- V_O with 2 added F near the a-HfO2/a-In3GaZn2O8 interface, 6.4 Å from interface 1 on the amorphous In3GaZn2O8 side: hybrid DFT (HSE06) (remark: one site in one model; a lower structure may be missing; not checked against measurements) binding energy (positive if bound) relative to 2 separate atoms of interstitial F 5.4 Å into the amorphous In3GaZn2O8 (Fermi level at the VBM of amorphous In3GaZn2O8) -3.93 eV, binding energy (positive if bound) relative to 2 separate atoms of interstitial F 5.4 Å into the amorphous In3GaZn2O8 (Fermi level at mid-gap of amorphous In3GaZn2O8) 0.59 eV, binding energy (positive if bound) relative to 2 separate atoms of interstitial F 5.4 Å into the amorphous In3GaZn2O8 (Fermi level at the CBM of amorphous In3GaZn2O8) 1.64 eV